Within DFT-PBE, CsCl-type CsBr (Pm-3m) (on the lattice of CsCl) is found to have a mean distance to the nearest neighbour of 3.641 Å and a mean distance from the Br site to its 8 nearest neighbours of 3.641 Å.